DFT results

crystal  case  theory  nearest surface Mo distance from adsorbate O [Å]  d(C–H) in the adsorbate [Å]  d(C–O) in the adsorbate [Å]
CH3O adsorbed on Mo(110) precovered with 2.3 (EtCp) per nm²  1.75 nm² cell  rev-vdW-DF2  2.15  1.10  1.43